Calculated properties

Q: What does HSE give for H interstitial defect in a low-density amorphous InGaZnO₄ network (5.24 g cm⁻³) (remark: a learned potential made the glass; not checked against measurements; in r2SCAN it would probably ionise first at some sites)?
A: The site-to-site variation (standard deviation) of the lowest single-step migration energy, H moving among metals at charge -1 is 0.25 eV.